| Crystal | System | Theory | Nearest surface Al distance from adsorbate Ru [Å] | Nearest surface Al distance from adsorbate N [Å] | Nearest surface Al distance from adsorbate C [Å] | Nearest surface Al distance from adsorbate O [Å] | r$_{max}$(Ru–N), adsorbate-internal bonds [Å] | r$_{max}$(C–N), adsorbate-internal bonds [Å] |
|---|---|---|---|---|---|---|---|---|
| Ru(Me-amd)2(CO)2 adsorbed on Al-terminated RuAl(100) precovered with 1.9 CH3CH(CH2)CH3 per nm² | 1.61 nm² cell, Me-amd: N,N'-dimethylacetamidinate | rev-vdW-DF2 | 3.06 | 1.98 | 2.04 | 2.02 | 2.12 | 1.46 |